[r2SCAN+rVV10] Mg3CdSb8 (C222): formation energy = -0.19 eV atom⁻¹